{"formula": "the reaction cyclo[CH(O)CHCHCHCHCH]* → cyclo[CCHCH(O)CHCHCH]* + H* on Ru(10-15)", "xc": "harmonic transition-state theory on RPBE//rev-vdW-DF2", "log10 of the forward rate constant in s⁻¹ (200 °C)": 4.6, "log10 of the forward rate constant in s⁻¹ (300 °C)": 6.1, "log10 of the forward rate constant in s⁻¹ (400 °C)": 7.2, "log10 of the backward rate constant in s⁻¹ (300 °C, per site at unit coverages)": 7.3}
{"formula": "CHC* + O* → C2* + OH* step on the (211) surface of Ir", "xc": "harmonic transition-state theory on optB88-vdW//rev-vdW-DF2", "remark": "the same calculation in rev-vdW-DF2 missed its lab check on barriers", "log10 of the forward rate constant in s⁻¹ (200 °C, per site at unit coverages)": -10.7, "log10 of the forward rate constant in s⁻¹ (300 °C, per site at unit coverages)": -6.5, "log10 of the forward rate constant in s⁻¹ (400 °C, per site at unit coverages)": -3.5, "log10 of the backward rate constant in s⁻¹ (300 °C, per site at unit coverages)": -2.2}
{"formula": "dissociation of adsorbed SiHBr into adsorbed SiH and Br on W(110)", "xc": "harmonic transition-state theory on optB88-vdW//rev-vdW-DF2", "remark": "the same calculation in rev-vdW-DF2 missed its lab check on barriers", "log10 of the forward rate constant in s⁻¹ (200 °C)": 9.7, "log10 of the forward rate constant in s⁻¹ (300 °C)": 10.2, "log10 of the forward rate constant in s⁻¹ (400 °C)": 10.5, "log10 of the backward rate constant in s⁻¹ (300 °C, per site at unit coverages)": 1.8}
{"formula": "elementary step Ru(CH3)Cl(CO)3* + * → RuCl(CO)3* + CH3* on Al-terminated RuAl(100)", "xc": "harmonic transition-state theory on optB88-vdW//rev-vdW-DF2", "remark": "the same calculation in rev-vdW-DF2 missed its lab check on barriers; no saddle, as the path falls straight to the products", "log10 of the forward rate constant in s⁻¹ (200 °C)": 10.0, "log10 of the forward rate constant in s⁻¹ (300 °C)": 10.6, "log10 of the forward rate constant in s⁻¹ (400 °C)": 11.0, "log10 of the backward rate constant in s⁻¹ (300 °C, per site at unit coverages)": 2.4}
{"formula": "dissociation of adsorbed BF3 into adsorbed BF2 and F on Mo(110)", "xc": "harmonic transition-state theory on r2SCAN+rVV10//rev-vdW-DF2", "remark": "the same calculation in rev-vdW-DF2 missed its lab check on barriers", "log10 of the forward rate constant in s⁻¹ (200 °C)": 9.0, "log10 of the forward rate constant in s⁻¹ (300 °C)": 9.7, "log10 of the forward rate constant in s⁻¹ (400 °C)": 10.2, "log10 of the backward rate constant in s⁻¹ (300 °C, per site at unit coverages)": 9.4, "log10 of the reaction probability per collision from the gas (300 °C)": 0.0}
{"formula": "reaction H2* → 2 H* on Si-terminated CoSi2(111) precovered with 16.1 Si per nm²", "case": "in-plane cell area 1.12 nm²", "xc": "harmonic transition-state theory on RPBE//rev-vdW-DF2", "log10 of the forward rate constant in s⁻¹ (200 °C)": 0.9, "log10 of the forward rate constant in s⁻¹ (300 °C)": 2.3, "log10 of the forward rate constant in s⁻¹ (400 °C)": 3.3, "log10 of the backward rate constant in s⁻¹ (300 °C, per site at unit coverages)": 0.7, "log10 of the reaction probability per collision from the gas (300 °C)": -9.4}
{"formula": "the reaction CO* → C* + O* on Co/Si-terminated CoSi(100)", "xc": "harmonic transition-state theory on RPBE//rev-vdW-DF2", "log10 of the forward rate constant in s⁻¹ (200 °C)": -19.7, "log10 of the forward rate constant in s⁻¹ (300 °C)": -14.1, "log10 of the forward rate constant in s⁻¹ (400 °C)": -10.3, "log10 of the reaction probability per collision from the gas (300 °C)": -15.4}
{"formula": "reaction (Cp)* → CHCHCHCHCH* on Rh(111) precovered with 9.9 O per nm²", "case": "in-plane cell area 1.01 nm²", "xc": "harmonic transition-state theory on optB88-vdW//rev-vdW-DF2", "remark": "the same calculation in rev-vdW-DF2 missed its lab check on clean surfaces' barriers; the layer rearranges into a higher form than its reference, and a lower one may exist; the search may have missed a lower arrangement of the layer", "log10 of the forward rate constant in s⁻¹ (200 °C)": -4.9, "log10 of the forward rate constant in s⁻¹ (300 °C)": -1.8, "log10 of the forward rate constant in s⁻¹ (400 °C)": 0.4, "log10 of the backward rate constant in s⁻¹ (300 °C)": 11.7}
{"formula": "AlI2* + NiCl2* -> AlClI2* + NiCl* on Al/Ni-terminated NiAl (110)", "xc": "harmonic transition-state theory on RPBE//rev-vdW-DF2", "remark": "further bonds break past the saddle", "log10 of the forward rate constant in s⁻¹ (200 °C, per site at unit coverages)": 7.0, "log10 of the forward rate constant in s⁻¹ (300 °C, per site at unit coverages)": 8.0, "log10 of the forward rate constant in s⁻¹ (400 °C, per site at unit coverages)": 8.6}
{"formula": "HCl* + * → Cl* + H* on Ni/Si-terminated NiSi(111), with * a surface site", "xc": "harmonic transition-state theory on rev-vdW-DF2", "remark": "this method missed its lab check on barriers", "log10 of the forward rate constant in s⁻¹ (200 °C)": 11.6, "log10 of the forward rate constant in s⁻¹ (300 °C)": 11.6, "log10 of the forward rate constant in s⁻¹ (400 °C)": 11.6, "log10 of the backward rate constant in s⁻¹ (300 °C, per site at unit coverages)": -3.6, "log10 of the reaction probability per collision from the gas (300 °C)": -0.4}
{"formula": "CH3NH* → CH3N* + H* step on the Si-terminated IrSi(011) slab (axes b < a < c)", "xc": "harmonic transition-state theory on rev-vdW-DF2", "remark": "this method missed its lab check on barriers", "log10 of the forward rate constant in s⁻¹ (200 °C)": -1.6, "log10 of the forward rate constant in s⁻¹ (300 °C)": 0.7, "log10 of the forward rate constant in s⁻¹ (400 °C)": 2.4, "log10 of the backward rate constant in s⁻¹ (300 °C, per site at unit coverages)": 8.7}
{"formula": "dissociation of adsorbed CH3CC into adsorbed CH2CC and H on the Al/Co-terminated CoAl(110) surface", "xc": "harmonic transition-state theory on r2SCAN+rVV10//rev-vdW-DF2", "remark": "the same calculation in rev-vdW-DF2 missed its lab check on barriers; the slab's lower magnetic state isn't used", "log10 of the forward rate constant in s⁻¹ (200 °C)": 3.2, "log10 of the forward rate constant in s⁻¹ (300 °C)": 4.8, "log10 of the forward rate constant in s⁻¹ (400 °C)": 5.9, "log10 of the backward rate constant in s⁻¹ (300 °C, per site at unit coverages)": 4.5}